DFT results

hexagonal Al3Zr3C5 [P6_3/mmc], (0001) surface plane, slab: large; BEEF-vdW, on RPBE's structures; Cl adsorption energy (BEEF-vdW): -2.41 eV; OH adsorption energy (BEEF-vdW): -1.88 eV; difference in adsorption energies (Cl minus OH) at the BEEF-vdW level: -0.539 eV